Er2BiThO4 [P4/mmm] by r2SCAN, for the best-conducting or the mean polarisation => first plasmon energy Ep (best-conducting or mean polarisation) 2.08 eV